Within SCAN, Mo1 N4 Ti1 Zr2 [I-4m2] is found to have a DOS within ~0.2 eV of EF of 0.549 states/eV per atom.
Within PBEsol, B4 In1 Zn1 [Pmmm] is found to have a DOS within ~0.2 eV of EF of 0.147 states/eV per atom.
Nb3 O8 W1 [Cmmm] was studied in PET-OMat-S (machine-learned potential), where its K0 equals 217 GPa.
Ca2CdSb [Amm2] was studied in LDA, where its DOS within ~0.2 eV of EF equals 0.287 states/eV per atom, its mean Fermi velocity ⟨vF⟩ equals 4.811 10⁵ m/s, its arithmetic mean of the Voigt and Reuss shear moduli equals 27.83 GPa, its Young's modulus (Voigt–Reuss–Hill average) equals 68.98 GPa, its νH equals 0.239 and its isotropic aggregate VP equals 4.163 km s⁻¹.